1. RuRb4O4 (space group C2/m), +1.12% shear strain between [100] and [010]: HSE06 net moment 0.22 μB per atom
2. AlRu2Sc2 (space group Immm): LDA calculated band gap 0.00 eV
3. 1T-PdSe2, +2% uniaxial strain along [0001], other dimensions held: LDA density of states within about 0.2 eV of the Fermi level 0.410 states/eV per atom, mean Fermi velocity 5.806 10⁵ m/s, energy relative to the unstrained cell 2.226 meV/atom, uniaxial stress, positive in tension 1.789 GPa
4. LiRbH2Cl4 (space group I422): r2SCAN lowest optical phonon at the zone centre (negative if imaginary) -185.6 cm⁻¹, mean electronic relative permittivity 2.546, long-wavelength refractive index (mean over directions) 1.596, birefringence (extraordinary less ordinary index) -0.135